First-principles data

When HCl adsorbed on α-quartz SiO2(10-10) with 7.6 vicinal silanols per nm² (adsorbed without dissociation, 0.76/nm²) is calculated with RPA@PBEsol//r2SCAN+rVV10 (remark: not checked against measurements), the adsorption energy (negative if bound) is -0.20 eV.
When HfCl4 adsorbate on a clean amorphous HfO2 substrate (adsorbed without dissociation, 0.84/nm²) is calculated with ωB97M-V//r2SCAN+rVV10 (remark: not checked against measurements; partly dissociated, with a bond stretched by over 18%; one small patch, and a learned potential made the glass; at best metastable, as a reacted form is lower in r2SCAN+rVV10), the adsorption energy (negative if bound) is -3.96 eV.
When XeF2 adsorbed on Si(100)-(2×1) with one OH and one H per dimer, all OH on the same side of the row (adsorbed without dissociation, 0.85/nm²) is calculated with rev-vdW-DF2//r2SCAN+rVV10 (remark: not checked against measurements; at best metastable, as a reacted form is lower in r2SCAN+rVV10), the adsorption energy (negative if bound) is -0.41 eV.